{"formula": "monoclinic Rb4La4HfOsTa6O28", "sg": "Cm, #8", "xc": "r2SCANh", "V/N [A^3/atom]": 15.3}